{"formula": "C15 NbCr2", "sg": "Fd-3m", "case": "Mg substituting for Nb, 1 in 8", "xc": "HSE", "density of states within about 0.4 eV of the Fermi energy [states/eV per atom]": 0.510}
{"formula": "MoN2Zr", "sg": "P-6m2, no. 187", "xc": "DFT-LDA", "density of states within about 0.4 eV of the Fermi energy [states/eV per atom]": 0.423}
{"formula": "CN7Ti7V", "sg": "R3m, no. 160", "case": "As at the N position (site 5 of 7), 4.76% As doping", "xc": "GGA-PBEsol", "density of states within about 0.4 eV of the Fermi energy [states/eV per atom]": 0.441}
{"formula": "Ir4NbSn7", "sg": "Amm2, no. 38", "case": "intermediate defect pair", "xc": "optPBE-vdW", "density of states within about 0.4 eV of the Fermi energy [states/eV per atom]": 0.403}
{"formula": "titanium trialuminide (TiAl3)", "sg": "I4/mmm, no. 139", "case": "Hf at the Ti position (site 1 of 2), 12.5% Hf doping", "xc": "vdW-DF2", "density of states within about 0.4 eV of the Fermi energy [states/eV per atom]": 0.398}
{"formula": "Ag2PdPt5", "sg": "C2/m, no. 12", "case": "neutral Pd vacancy, calculated in a cell of 32 atoms", "xc": "GGA-PBEsol", "density of states within about 0.4 eV of the Fermi energy [states/eV per atom]": 1.076}
{"formula": "A15 Mo3Al", "sg": "Pm-3n", "case": "Ag substituting for Mo, 1 in 24", "xc": "HSE", "density of states within about 0.4 eV of the Fermi energy [states/eV per atom]": 0.420}
{"formula": "Ir9Ta2Zr", "sg": "P4/mmm, no. 123", "case": "neutral H interstitial, calculated in a cell of 24 atoms", "xc": "BLYP", "density of states within about 0.4 eV of the Fermi energy [states/eV per atom]": 0.423}
{"formula": "tantalum carbosulfide (Ta2CS2)", "case": "neutral C vacancy in a sheet, calculated in a cell of 35 atoms", "xc": "HISS", "density of states within about 0.4 eV of the Fermi energy [states/eV per atom]": 0.249}
{"formula": "GeLa8S3Se4", "sg": "R-3m, no. 166", "xc": "HSE", "density of states within about 0.4 eV of the Fermi energy [states/eV per atom]": 0.396}
{"formula": "HfS8Sn2Ta", "sg": "C2/m, no. 12", "xc": "r2SCAN+SOC", "density of states within about 0.4 eV of the Fermi energy [states/eV per atom]": 0.222}
{"formula": "CsCl-type InRh", "case": "Zr at the In position, 6.25% Zr doping", "xc": "HSE", "density of states within about 0.4 eV of the Fermi energy [states/eV per atom]": 0.408}